Calculated properties

| crystal | space group | theory | nearest neighbours (Ba–As) [Å] | nearest neighbours (Ba–H) [Å] |
|---|---|---|---|---|
| Ba8As5H | I-4 | r2SCAN+rVV10 | 3.21 | 3.29 |